{"compound": "ReTa–a-ZrO2 interface", "method": "r2SCAN", "remark": "a learned potential made the glass", "work function of the separated electrode [eV]": 4.04, "unrelaxed Wad [J/m2]": 3.57}
{"compound": "tetragonal PbTiO3(210)/tetragonal KN3(001)", "method": "r²SCAN+rVV10", "work of separation [J/m2]": 0.830, "d_min (film–substrate) [Å]": 2.07, "interface dipole Δ [eV]": -1.30}